Calculated properties

Within DFT (PBEsol), Ti3Au2In (P4/mmm, tetragonal) (under an applied pressure of 8 GPa) is found to have a relative volume change of -5.020 %.

TiPt2S3Se3 (Cm, monoclinic) was studied in rev-vdW-DF2, where its ΔE_f equals -0.69 eV/atom.

Within LAK, Nb3Hf3GeSi2 (P-62m) is found to have a calculated band-gap energy of 0.00 eV.

YbMn2Sn2 (I4/mmm, tetragonal) (with the lattice vectors of YbMn2Ge2) was studied in DFT (PBEsol) (remark: 4f moments left out), where its net spin moment equals 0.75 μ_B/atom.

BaAl2SnO6 (P4/mmm) was studied in SevenNet-0 (machine-learned potential) (remark: without LO-TO splitting), where its highest Γ-point phonon frequency equals 775 1/cm.

Within HSE06+D3, OCl2 (I41/amd) (at 1 GPa) is found to have a calculated band-gap energy of 3.05 eV.

Within DFT (r2SCAN), ordered Ba0.5Ca1.5Rh3Cu (R3m, rhombohedral) is found to have a volume per atom of 17.9 Å³/atom.

Within DFT (r2SCAN), CdAl2B6 (P6/mmm) is found to have a ΔE_f of 0.21 eV/atom.

PtCuPS2 (Cmc21) was studied in hybrid DFT (HSE06), where its calculated E_g^dir equals 1.269 eV.

Within MS-B86bl, Au3Cu (Pmmn, orthorhombic) (remark: doubtful: it includes the strain energy of another functional's geometry) is found to have a ΔE_f of -0.03 eV/atom. Experimentally, Au3Cu (phase not stated) has a formation enthalpy of -16.1 kJ/mol, or -0.0417 eV/atom (298 K).

Within DFT (r2SCAN), Sc2Ti6N (Fm-3m) (-3% uniaxial strain along [001]) is found to have a density of states N(E) averaged over approximately E_F ± 0.2 eV of 1.194 states/eV per atom, a strain energy of 2.156 meV atom⁻¹ and a uniaxial stress (tension positive) of -1.444 GPa.

Within DFT (LDA), MgTiBr6 (R-3, rhombohedral) (remark: doubtful: it includes the strain energy of another functional's geometry) is found to have a ΔE_f of -1.56 eV/atom.

AgYPo2 (R-3m, rhombohedral) was studied in hybrid DFT (HSE06), where its calculated band-gap energy equals 1.28 eV.

C22H32S4 (P-1, triclinic) was studied in HSE06+D3(BJ), where its calculated E_g^dir equals 2.790 eV and its hole eff. mass (directional harmonic avg.) equals 2.052 m₀.

Co4ZnGaN2 (P-6m2, hexagonal) was studied in DFT (r2SCAN), where its mass per unit volume equals 8.247 g cm⁻³, its mean NN distance equals 2.069 Å, its unit-cell edge length a equals 2.746 Å, its unit cell dimension c equals 12.30 Å and its mean Co-site bond distance (CN = 3) equals 1.909 Å.

Within hybrid DFT (HSE06), SrGdF5 (P4/mmm, tetragonal) is found to have a maximum local spin moment of 6.841 Bohr magnetons.

Cu2GeSSe2 (Cmc21, orthorhombic) was studied in PET-MAD-S 1.6 (machine-learned potential), where its bulk modulus B_0 equals 66 GPa.

Within PBEsol+U, Cs2CuMnI5Cl (Fmm2) (spins parallel) is found to have a net spin moment of 0.40 μ_B/atom.

ordered Cr2FeAl0.5Ga0.5 (Pmmn, orthorhombic) (-1% (010) biaxial strain) was studied in DFT (LDA), where its density of states N(E) averaged over approximately E_F ± 0.4 eV equals 0.834 states/eV per atom.

CS2 (R-3m, rhombohedral) was studied in rVV10, where its hole eff. mass (directional harmonic avg.) equals 0.906 m₀, its C11 equals 13.24 GPa, its C12 equals 8.84 GPa, its C13 equals 1.00 GPa and its C33 equals 35.38 GPa.

TiTaNb2W4 (C2/m) was studied in rMS-RPBEl, where its calculated band-gap energy equals 0.00 eV.

V2WN3 (P3, trigonal) (+2% (0001) biaxial strain) was studied in CHGNet 0.3.0 (machine-learned potential), where its strain energy equals 6.175 meV atom⁻¹ and its average in-plane stress (tensile positive) equals 3.569 GPa.

Hf5ZrC2P2 (Amm2) (-1.5% biaxial strain in the (100) plane) was studied in DFT (r2SCAN), where its volume per atom equals 15.7 Å³/atom.

Ir7Mn2 (P-31m, trigonal) was studied in DFT (PBEsol) (remark: not the ground state), where its frequency of the lowest Γ-point optical mode (negative values denote imaginary frequencies) equals 87.26 1/cm.